First-principles data

a collision-limit estimate on r²SCAN-D4//PBE0-D3(BJ) with Lindemann falloff gives the gas-phase reaction MoOF2 → MoF2 + O (remark: not checked against measurements) a log10 of the upper-bound rate coefficient in s⁻¹ (300 °C, 100 Pa N2 buffer gas) of -46.4. transition-state theory on ωB97M-V//r²SCAN+rVV10 gives the reaction O-[C4H12NSi]* + HfCp2Cl2 → O-Hf(C5H5)2Cl* + [C4H12NSi]Cl (HfCp2Cl2 = dichlorobis(cyclopentadienyl)hafnium) at a full inhibitor layer of bis(dimethylamino)dimethylsilane (bound by SiMe2(NMe2)2 + H* → SiC4H12N* + C2H7N; 1.7 per nm²) on amorphous HfO2 with 6.7×10¹⁴ OH/cm² (1.19 nm² surface unit cell, gas-phase pressure of 10 Pa) (remark: not checked against measurements; from a constrained structure, not a true saddle; one patch of a glass that a learned potential made; with estimated vibrations) a base-10 logarithm of the unimolecular rate constant from the adsorbed state in s⁻¹ at 250 °C of -22.2. r²SCAN+rVV10 gives the 180° (21-30) domain wall in wurtzite GaN containing a V_Ga–O_N defect complex (kinked IDB*, kink spacing 2½ cells, migrating by kink motion, charge state -2, defect at fractional coordinates (0.333, 0.667, 0) and (-0.333, 0.333, 0) of the nonpolar parent cell, one defect per 87 Å² of wall) a shortest bond distance around O at the energetically preferred domain-wall site of 1.86 angstrom, a Bader partial charge of the oxygen atom at its most favorable site at the domain wall of -1.33 e, a shortest O bond length in the preferred domain of 1.87 angstrom and a Bader charge on O in the energetically favored domain of -1.33 e. r²SCAN gives the iodine interstitial in iridium (space group Fm-3m) (ground-state configuration, I adjacent to 6 Ir) an energy quantum of the softest of the three localised iodine vibrations with the host held fixed of 34 meV, an I vibrational energy ħω (middle of three modes, frozen host lattice) of 34 meV and a vibrational quantum hν of I in a rigid host (stiffest of three modes) of 34 meV. r²SCAN gives a free-standing (110) nanofilm (thickness 1.05 nm) of rhodium aluminide (space group Pm-3m) (thickness: 5 atomic layers, adsorbate: O (ordered, top side only), coverage: 8 atoms/nm²) (remark: this method missed its lab check on elements' work functions) a WF (avg. of top and bottom faces) of 5.42 eV. RPBE predicts that tungsten carbide (space group P-6m2) (WC prototype, fully relaxed shear in the (0001)[1-100] slip system) has a τ_true(γ = 1.4%) of 4.08 GPa, a τ_true(γ = 3.5%) of 10.1 GPa, a τ_true(γ = 7%) of 19.7 GPa, a τ_true(γ = 10.5%) of 27.7 GPa, a τ_true(γ = 12.2%) of 30.7 GPa and a τ_true(γ = 14%) of 32.6 GPa. LC-ωPBE-D3(BJ)/SMD//B3LYP-D4 gives the reaction of Si(NH2)3(NHSiH3) with H2O in water to give SiH3(NH2) and Si(OH)(NH2)3 (1 M undissociated species in pure water, implicit solvent only) (remark: checked against only a few measurements) a free energy of reaction ΔG_r (T = 25 °C) of -35.9 kJ/mol. ωB97M-V//PBE0-D3(BJ) predicts that the gas-phase reaction [InH3]2 → 2 InH3 (remark: not checked against measurements) has a ΔH_298K of dissociation of 91.5 kJ/mol, a reaction Gibbs free energy at 298 K and 1 bar of 51 kJ/mol, a reaction Gibbs free energy at 500 K and 1 bar of 23 kJ/mol and a reaction Gibbs free energy at 700 K and 1 bar of -4 kJ/mol.